With DFT (PBEsol), we obtain for ordered In₀.₅Ga₀.₅Se (space group Pmn2₁, orthorhombic) a lowest q = 0 optical phonon frequency ν_opt (minus sign if imaginary) of 40.86 cm-1. With DFT (PBE), we obtain for 15R-carborundum a lowest q = 0 optical phonon frequency ν_opt (minus sign if imaginary) of 162.8 cm-1. Calculations on cubic perovskite CaMoO3 (space group Pm-3m) with DFT (r2SCAN) yield a lowest q = 0 optical phonon frequency ν_opt (minus sign if imaginary) of -43.90 cm-1. Calculations on As₂SeTe₂ (space group R3m, rhombohedral) with PBE+D4 yield a lowest q = 0 optical phonon frequency ν_opt (minus sign if imaginary) of 40.09 cm-1. With DFT (PBE), we obtain for Al3Sb2Bi (space group I-4m2) a lowest q = 0 optical phonon frequency ν_opt (minus sign if imaginary) of 48.67 cm-1. With PET-OMat-S (machine-learned potential), we obtain for Fe₃CoPt₄Ni₄ (space group Pmm2, orthorhombic) a lowest q = 0 optical phonon frequency ν_opt (minus sign if imaginary) of 70.13 cm-1. With DFT (r2SCAN), we obtain for Mo3InTe3 (space group P63/m) a lowest q = 0 optical phonon frequency ν_opt (minus sign if imaginary) of 23.55 cm-1. With PET-OMat-S (machine-learned potential), we obtain for scandium orthotantalate (space group C2/c, monoclinic) a lowest q = 0 optical phonon frequency ν_opt (minus sign if imaginary) of 97.07 cm-1. Calculations on L12 Fe₃Pt ((001)-plane biaxial strain: +1%) with DFT (r2SCAN) yield a lowest q = 0 optical phonon frequency ν_opt (minus sign if imaginary) of 106.0 cm-1. With PET-OMat-S (machine-learned potential), we obtain for BiPSe4 (space group Cm) a lowest q = 0 optical phonon frequency ν_opt (minus sign if imaginary) of -44.62 cm-1. Calculations on Fe₅Mn₄Pt (space group P4/mmm, tetragonal) with PET-OMat-S (machine-learned potential) yield a lowest q = 0 optical phonon frequency ν_opt (minus sign if imaginary) of 64.46 cm-1. With MACE-MPA-0 (machine-learned potential), we obtain for La₂TiInO₆ (space group P4/mmm, tetragonal) a lowest q = 0 optical phonon frequency ν_opt (minus sign if imaginary) of -158.0 cm-1. With PBE+D3, we obtain for trigonal tellurium (space group P3₁21, trigonal) a lowest q = 0 optical phonon frequency ν_opt (minus sign if imaginary) of 79.43 cm-1. With PET-OMat-S (machine-learned potential), we obtain for Pt₂PdNiSi₄ (space group Pm, monoclinic) a lowest q = 0 optical phonon frequency ν_opt (minus sign if imaginary) of 52.49 cm-1. With PET-OMat-S (machine-learned potential), we obtain for Nb₂ZrCN₂ (space group I4/mmm, tetragonal) a lowest q = 0 optical phonon frequency ν_opt (minus sign if imaginary) of 139.4 cm-1. With BLYP, we obtain for sphalerite (zinc(II) sulfide) (+3% (001) biaxial strain, out-of-plane dimension fixed) a lowest q = 0 optical phonon frequency ν_opt (minus sign if imaginary) of 215.2 cm-1. Calculations on Ga₄PAs₂Sb (space group Amm2, orthorhombic) with PET-OMat-S (machine-learned potential) yield a lowest q = 0 optical phonon frequency ν_opt (minus sign if imaginary) of 43.44 cm-1. Calculations on ScCl3 (space group R-3) (+3% biaxial strain in the (0001) plane) with PET-OMat-S+D3(BJ) (machine-learned potential) yield a lowest q = 0 optical phonon frequency ν_opt (minus sign if imaginary) of 74.72 cm-1. With GFN1-xTB (tight binding), we obtain for ordered Si₀.₅Ge₀.₅ (space group P6̄m2, hexagonal) (-1.5% (101̄0) biaxial strain, out-of-plane dimension fixed) a lowest q = 0 optical phonon frequency ν_opt (minus sign if imaginary) of 56.48 cm-1. Calculations on gallium(III) arsenide (+3% uniaxial strain parallel to [110]) with bond-order (force field) yield a lowest q = 0 optical phonon frequency ν_opt (minus sign if imaginary) of 299.7 cm-1. Calculations on rutile stannic oxide (+1% uniaxial strain parallel to [001]) with rigid-ion Morse (force field) yield a lowest q = 0 optical phonon frequency ν_opt (minus sign if imaginary) of 171.5 cm-1. Calculations on rubidium hydroxide (space group Cmcm, orthorhombic) with DFT (PBE) (remark: doubtful) yield a lowest q = 0 optical phonon frequency ν_opt (minus sign if imaginary) of -160.1 cm-1. With MACE-MPA-0 (machine-learned potential), we obtain for PdCo₅Al₆ (space group C2/m, monoclinic) a lowest q = 0 optical phonon frequency ν_opt (minus sign if imaginary) of 118.8 cm-1. Calculations on wurtzite gallium(III) antimonide (space group P6₃mc, hexagonal) with DFT-LDA yield a lowest q = 0 optical phonon frequency ν_opt (minus sign if imaginary) of 35.94 cm-1. Calculations on La₄MnOS₆ (space group P6₃mc, hexagonal) with DFT (PBE) (remark: not the ground state) yield a lowest q = 0 optical phonon frequency ν_opt (minus sign if imaginary) of 27.51 cm-1. Calculations on 2H-MoTe2 (space group P63/mmc) (+2% uniaxial strain along [11-20], other dimensions held) with r2SCAN+rVV10 yield a lowest q = 0 optical phonon frequency ν_opt (minus sign if imaginary) of 22.18 cm-1. Calculations on Sr₂LaNbO₆ (space group P4/mmm, tetragonal) with MACE-MPA-0 (machine-learned potential) yield a lowest q = 0 optical phonon frequency ν_opt (minus sign if imaginary) of -299.5 cm-1. Calculations on BeCd2MgSe4 (space group Pmm2) with PET-OMat-S (machine-learned potential) yield a lowest q = 0 optical phonon frequency ν_opt (minus sign if imaginary) of 44.80 cm-1. With PET-MAD-S 1.6 (machine-learned potential), we obtain for hcp iridium (space group P6₃/mmc, hexagonal) ((0001)-plane biaxial strain: -1%) a lowest q = 0 optical phonon frequency ν_opt (minus sign if imaginary) of 101.2 cm-1. With PET-MAD-S 1.6+D3(BJ) (machine-learned potential), we obtain for a two-dimensional (2D) nanosheet of WSTe (under an in-plane biaxial strain of -1%) a lowest q = 0 optical phonon frequency ν_opt (minus sign if imaginary) of 151.8 cm-1. Calculations on LaTiSc₂O₆ (space group R32, rhombohedral) with MACE-MPA-0 (machine-learned potential) yield a lowest q = 0 optical phonon frequency ν_opt (minus sign if imaginary) of -223.3 cm-1. With DFT (PBEsol), we obtain for a sheet of BP a lowest q = 0 optical phonon frequency ν_opt (minus sign if imaginary) of 299.8 cm-1.